With PBEsol, we obtain for a neutral Te vacancy (site 1 of 3) in Ge5S2Te3 in Cm (30-atom cell, from the pure elements) a defect formation enthalpy ΔHf of 2.3 eV.
With rSCAN, we obtain for the (110) facet of rocksalt lithium hydride (7.0 Å thick film) (remark: doubtful: it includes the strain energy of another functional's geometry) a surface energy σ of 0.8 J m-2.
With rev-vdW-DF2, we obtain for the neutral point defect v_{Si} (site 3 of 7) in ordered Ge0.25Si1.75C in P3m1 (periodic cell with 36 atoms) a density of states within about 0.4 eV of the Fermi energy of 0.179 states/eV per atom.
With LDA, we obtain for the (100) facet of IrSbS in Pmn21 (9.6 Å thick film) an electron work function of 5.3 eV.
Calculations on the neutral point defect v_{Li} (site 3 of 3) in monoclinic Li2MnO3 (relative to the pure elements, supercell of 36 atoms) with LDA yield a defect formation enthalpy ΔHf of 4.3 eV.
Calculations on an isolated sheet of CdI2-type hafnium disulphide (number of layers: 3) with rev-vdW-DF2 yield an E_vac − E_VBM of 6.5 eV.
Calculations on ordered W0.5Mo0.5O2 in Cm with r2SCAN (remark: doubtful: it includes the strain energy of another functional's geometry) yield an enthalpy of formation of -2.1 eV per atom.
With r2SCAN, we obtain for ordered Sr0.25Ca0.75Pb3 in Im-3m (remark: doubtful) a density of states within about 0.4 eV of the Fermi energy of 0.428 states/eV per atom.
With optB88-vdW, we obtain for the point defect Ta_{Nb} in NbMoSe2Te2 in P-6m2 (substitution level 1/4) (remark: doubtful) a density of states within about 0.4 eV of the Fermi energy of 0.445 states/eV per atom.
Calculations on Pb substituting for Al (12-fold site) in Pt3Zn3Al2 in Pm (1 in 8) with PBEsol yield a substitution energy of 2.9 eV.
With PBE, we obtain for the (11-20) facet of Ga2AlAsSb2 in P3m1 (8.6 Å thick film) an average nearest-neighbor distance ⟨dNN⟩ of 2.577 Å, a vertical distance between the film's topmost and bottommost nuclei of 7.262 Å and a shortest interatomic distance d_min of 2.451 Å.
Calculations on the (11-20) surface of AgAl6 in R-3 (3.8 Å film) with PBE (remark: doubtful: it includes the strain energy of another functional's geometry) yield a surface energy σ of 0.9 J m-2.
With HSE06@PBE, we obtain for an isolated sheet of ordered Mg0.5Zn0.5Sn3O4 (remark: doubtful) an E_vac − E_VBM of 6.1 eV.
As measured, unstrained BaTiO3 (tetragonal, P4mm) has a band gap of 3.3 eV. With PBEsol, we obtain for BaTiO3 in Pmm2 (under +1.5% of biaxial strain in the (100) plane) a calculated width of the largest electronic gap close to EF of 1.804 eV and a calculated HOMO-LUMO gap of 1.804 eV.
Calculations on the neutral point defect Ga_{As} (site 3 of 3) in ordered In0.5Ga0.5As0.75Sb0.25 in Pm (relative to the pure elements, supercell of 32 atoms) with WC (remark: doubtful: it includes the strain energy of another functional's geometry) yield a defect formation enthalpy ΔHf of 1.6 eV.
Calculations on an isolated sheet of molybdenum(IV) telluride with HSE06 yield a calculated width of the largest electronic gap close to EF of 1.727 eV and a calculated HOMO-LUMO gap of 1.727 eV.